Crystal; Symmetry; System; Theory; Remark; Work function [eV]
Nb3MoAl2C2(11-20) surface; P3m1; 4.6 Å film; r2SCAN; -; 3.64
Pd4Ag(10-11) surface; R-3m; 7.1 Å film; BEEF-vdW; -; 5.09
Ti3Al; P63/mmc; (10-10) surface, 19.7 Å film; LAK; -; 3.56
Y6CoCu5(001) surface; Immm; 7.2 Å film; HSE12; -; 3.18
TiW3(110) surface; Fm-3m; 8.9 Å film; r2SCAN; -; 4.79
Fe5Co3PdNi; P4mm; (110) surface, 3.8 Å film; vdW-DF; -; 4.46
TiPd(110) surface; P4/mmm; 21.7 Å film; r²SCAN+rVV10; -; 4.19
TaSn2(0001) surface; P6_222; 7.4 Å film; r2SCAN; -; 4.25
Sc4Pd2NiZn(11-20) surface; R-3m; 9.2 Å film; HSE03; -; 3.47
Pd3In(100) surface; Pmmn; 6.9 Å film; r2SCAN; -; 4.71
TiRh; -; (001) film, about 8 Å thick, with Ni for the outermost Rh; r2SCAN; -; 4.13
L10 FeNi; P4/mmm; (110) surface, 3.5 Å film; WC; -; 4.33
MgYAl; -; (10-10)-cut slab, about 9 Å thick, with La for the outermost Y; HSE06; -; 3.08
Ag2Al(100) surface; P4/nmm; 7.1 Å film; r2SCAN; -; 3.94
Mn2ZnGa; Fm-3m; (110) surface, 6.2 Å film; r2SCAN; -; 4.48
HfCuGe2(101) surface; P4/nmm; 3.5 Å film; PBEsol; -; 4.27
YMn2Ge2; I4/mmm; (100) surface, 7.8 Å film; HSE06; doubtful; 4.24
TaNbAu2; Cmm2; (010) surface, 4.2 Å film; PBEsol; -; 4.65
YAuO2(10-10) surface; R-3m; 10.2 Å film; SG4; -; 4.38
HfRhCuZn(110) surface; F-43m; 6.6 Å film; SOGGA; -; 4.24
Sr2BiF2; I4/mmm; (101) surface, 15.5 Å film; r2SCAN; doubtful; 1.97
Ba4InO; -; (001)-cut slab, about 9 Å thick (on the ordered crystal's own axes), with Ca for the outermost Ba; PBEsol; -; 2.62
MoRu2; -; (0001)-cut slab, about 13 Å thick, with Ni for the outermost Ru; vdW-DF3-opt1; -; 4.53
RuS; P4/nmm; sheet, 1 layer; vdW-DF2; -; 5.06
Ca3AuIn3Ge2; P-62m; (10-10) surface, 19.0 Å film; r2SCAN; -; 3.17
Au8AgIn2; Immm; (001) surface, 5.9 Å film; PBEsol; doubtful; 4.82
Ca2Cu2Sn; C2/c; (010) surface, 5.6 Å film; HSE06; -; 2.67
Ba2Pt6AlP; R-3m; (11-20) surface, 13.1 Å film; r²SCAN+SOC; -; 4.28
Mg3PtGa3Ge2(10-10) surface; P-62m; 11.7 Å film; HSE06; -; 3.79
Zr2Se3Te; -; neutral missing selenium atom (VSe) (site 3 of 3) in a sheet, 24-atom cell; r2SCAN; doubtful; 4.77
La5As4S(110) surface; I4/mmm; 9.1 Å film; HSE06; doubtful; 2.98
MgSc2N(10-10) surface; P6_3/mmc; 5.5 Å film; r2SCAN; -; 3.18